formula	symmetry	system	theory	remark	result
Si-I	-	sulfur at a substitutional site (S(Si)), total magnetic moment 0 μB for q = +2 and 1 μB for q = +1	DD-r2SCAN	-	generalised configuration coordinate offset ΔQ between the +2 and +1 charge states 0.43 amu^½ Å; ΔR_max between charge states +2 and +1 0.02 Å
AlAs	No. 216	intrinsic stacking fault (ISF) on (111), short repeat cell	PBEsol on r2SCAN geometries	the same calculation in r2SCAN missed its lab check on alloys	planar fault energy 16.6 mJ/m²
a-InGaZnO₄:O_i	-	at a site where it rests at charge 0 as a peroxide ion, with O bonded to Ga at 1.86 Å, Ga at 2.25 Å, and O bonded to Zn at 1.92 Å	DD-PBE0	a learned potential made the glass; not checked against measurements, and a related check on crystals missed; a single hole may be bound too weakly; one site in one model; includes a lasting rearrangement of the glass	effective correlation energy U -0.12 eV
O-deficient site (V_O) with added H close to the a-HfO₂/a-InGaZn₄O₇ interface	-	distance from interface 2 into the amorphous InGaZn₄O₇: 0.1 Å	r²SCAN	one site in one model; shallow levels aren't counted; the passivant doesn't stay bonded at the defect; includes a wider rearrangement of the stack; its depth differs with its charge	only stable charge state within the gap of amorphous InGaZn₄O₇ 3 e
hydroxylated (1̄11) surface of monoclinic HfO₂, bearing 2.3 terminal and 2.3 bridging OH groups per square nanometre	-	reaction O-H* + Hf(NEt2)4 → O-Hf(NEt2)3* + HNEt2 (first ligand exchange), cell cross-section 1.31 nm² parallel to the surface	HSE06-D3(BJ)//r2SCAN+rVV10	r2SCAN+rVV10 missed its lab check on barriers; crowded by its periodic images	forward reaction barrier from the adsorbed state 0.04 eV; saddle-point energy relative to the separated reactants -2.27 eV; reverse activation energy from the adsorbed products 0.23 eV
[NiF₃(H₂O)₃] (solvent: water)	-	octahedral coordination, spin doublet	ωB97M-V/SMD//B3LYP-D4 with no outer waters	-	ε_HOMO -11.288 eV; LUMO level (possibly a diffuse orbital) -2.253 eV; gas-to-solution transfer energy (continuum solvent model) -167.2 kJ mol⁻¹; electric dipole moment 9.61 D
bixbyite In2O3	Ia-3	interstitial O, charge +1, C1 symmetry	r²SCAN	-	length of the defect's O-O bond 1.360 Å; total magnetic moment (spin contribution) 1 Bohr magnetons
the gas-phase ligand exchange TiCl4 + AlH3 → TiHCl3 + AlH2Cl	-	-	PW6B95-D3(BJ)//ωB97X-D3(BJ)	not checked against measurements	Δ_rH(298 K) 9.9 kJ mol⁻¹
Pd on free-standing 1L h-BN with a V_B under +6% biaxial strain (tensile)	-	-	RPBE on r2SCAN+rVV10 geometries	the same calculation in r2SCAN+rVV10 missed its lab check	maximum binding energy over all sites, relative to the free atom (positive = bound) 5.09 eV; saddle-point energy for permeation relative to the free atom -4.36 eV; energy at the global minimum site vs. adatom on the pristine sheet -4.31 eV; energy at the through-sheet saddle point with respect to an adatom on the defect-free sheet -3.57 eV
the gas-phase dissociation Sb(SH)3 → Sb(SH)2 + SH	-	-	r2SCAN-D4//ωB97X-D3(BJ)	not checked against measurements	bond dissociation energy at 0 K 2.48 eV
PtSi	Pnma	free-standing 0.9 nm thick (010) film, 5 atomic layers, 300 K, current along [001]	RPBE on rescaled r2SCAN geometries	not checked against measurements	ballistic-limit G/W 2.73 G₀/nm; ballistic conductance per unit cross-sectional area 0.231 ×10¹⁵ S/m²; specific ballistic conductance (G/A) divided by its bulk value 0.602; bulk-normalized conductivity (CRTA, same τ as bulk) 0.282
4H-SiC	-	platinum at the silicon position (Pt(Si)), hexagonal Si site, spin moment 1 μB in charge state +1 and 2 μB in charge state 0	DD-r2SCAN	the spin is unsure; such values missed their lab check	vertical luminescence energy for conduction-band electron capture, initial defect charge +1 1.93 eV; vertical photoionization energy for electron emission from charge state 0 2.52 eV; vertical emission energy for radiative capture of a hole by the defect in charge state 0 0.98 eV; Franck-Condon photoionization energy for hole release from charge +1 1.57 eV
amorphous Al₂O₃ film surface with an areal OH density of 7.2/nm²	-	reaction ZnEt2 → ZnEt* + Et* (ZnEt2 = diethylzinc), cell footprint 1.11 nm²	r2SCAN+rVV10	not checked against measurements; one patch of a glass that a learned potential made; other bonds change too; the product is barely a minimum; the slab has a lower form	energy of the adsorbed products relative to the separated reactants 0.08 eV
surface reaction CCCH₂CH(O)O_ads → CCCHCH(O)O_ads + H_ads on single-crystal W(110)	-	-	rev-vdW-DF2	-	breaking C-H bond distance at the TS 1.52 Å; rigid-slab imaginary frequency at the first-order saddle point, given as a positive number 1014 cm^-1; Bader charge on the adsorbate in the transition state (net) -2.73 e; change in forward activation energy on including zero-point energy -0.17 eV
the reactant complex of the gas-phase reaction HF + cyclo[OSiH2OSiH2] → HOSiH2OSiH2F	-	singlet; second reactant: a molecular model of a siloxane ring of two Si; surface modeled: silica	ωB97X-D3(BJ)	-	molar entropy at 298 K and 1 bar referenced to the isolated reactants -104.7 J/(mol K); total Hirshfeld charge of the reactant 1 fragment -0.13 e
abstraction reaction RhCl₃ + CH₃ → RhCl₂ + CH₃Cl in the gas phase	-	-	r2SCAN-D4//ωB97X-D3(BJ)	the same calculation in ωB97M-V missed its lab check on transition metals' reaction enthalpies; a ground state's spin is unsure	Δ_rH(298 K) -112.6 kJ mol⁻¹